DFT results

r2SCAN run on an extra Sb atom in amorphous AlN, charge 0, mean over cells' lowest sites (remark: a learned potential made the glass; charge or spin leaves the guest in some cells) finished: QB(Sb) = -0.11 e, total magnetization = 1 μB
r2SCAN run on Sb on Mo's site in amorphous Mo2C, mean over sites (remark: a learned potential made the glass) finished: QB(Sb) = -0.22 e, Bader region volume of the Sb atom = 18.9 Å3, Sb magmom = 0 μB, d_min(Sb–X), X = any neighbouring atom = 2.60 Å